When ScMnCu4In2 (P4/mmm) is calculated with r2SCAN meta-GGA, the logarithmic volume derivative of the magnetic moment is 0.35 and the B is 108 GPa.

We ran r2SCAN meta-GGA on MnPd9Sn2 (P4/mmm) and found that its logarithmic volume derivative of the magnetic moment is 0.23 and its B is 164 GPa.

When ScZrF6 (Fm-3m) is calculated with r2SCAN meta-GGA, the logarithmic volume derivative of the magnetic moment is 0.12 and the B is 93.4 GPa.

When Zr2TiAuN (P4/mmm) is calculated with r2SCAN meta-GGA, the logarithmic volume derivative of the magnetic moment is 1.52 and the B is 173 GPa.

When Ba6Sr8Ir (R-3) is calculated with r2SCAN meta-GGA, the logarithmic volume derivative of the magnetic moment is 0.03 and the B is 10.6 GPa.

When Ti2Ag3 (P4/nmm) is calculated with r2SCAN meta-GGA, the logarithmic volume derivative of the magnetic moment is 1.99 and the B is 123 GPa.

We ran r2SCAN meta-GGA on Ti3Cr3Si5 (C2/m) and found that its logarithmic volume derivative of the magnetic moment is 12.1 and its B is 139 GPa.

When ScMnRu2C (P4/mmm) is calculated with r2SCAN meta-GGA, the logarithmic volume derivative of the magnetic moment is 1.03 and the B is 205 GPa.

We ran r²SCAN+U on La2BiNiO6 (P2_1/c) and found that its logarithmic volume derivative of the magnetic moment is 0.49 and its B is 142 GPa.

We ran r²SCAN+rVV10 on NbSeS (P-3m1) and found that its logarithmic volume derivative of the magnetic moment is 1.47 and its B is 34.7 GPa.

We ran r2SCAN meta-GGA on Ca5Ge2P (I4/mcm) and found that its logarithmic volume derivative of the magnetic moment is -0.13 and its B is 43.9 GPa.

When Hf3Fe2Rh (P4/mmm) is calculated with r2SCAN meta-GGA, the logarithmic volume derivative of the magnetic moment is 2.76 and the B is 166 GPa.

We ran r2SCAN meta-GGA on Y3Sc3CoIn2 (P-62m) and found that its logarithmic volume derivative of the magnetic moment is 0.80 and its B is 63.5 GPa.

We ran r2SCAN meta-GGA on Y4C2P (Cmcm) and found that its logarithmic volume derivative of the magnetic moment is -0.19 and its B is 99.5 GPa.

We ran r2SCAN meta-GGA on TiMnCu4Zn2 (P4/mmm) and found that its logarithmic volume derivative of the magnetic moment is 0.41 and its B is 132 GPa.

We ran r2SCAN meta-GGA on MgTiCo2 (P4/mmm) and found that its logarithmic volume derivative of the magnetic moment is 1.98 and its B is 105 GPa.